Calculated properties

Cu (space group Fm-3m), (001)-plane biaxial strain: -2.4%, cell clamped out of plane / WC / (ρλ)_ab: 6.316 10⁻¹⁶ Ω m² / (ρλ)_c: 6.243 10⁻¹⁶ Ω m²
CaMg2N2 (space group P-3m1) / PBE / CBM effective mass: 0.21 m_0
Ga2AlP3 (space group I-4m2) / PBEsol (remark: doubtful) / CBM effective mass: 0.35 m_0
Cu$_3$Ni intermetallic (space group P-6m2) / PBEsol (remark: without LO-TO splitting) / highest phonon wavenumber at q = 0 (without LO–TO splitting): 278 cm^-1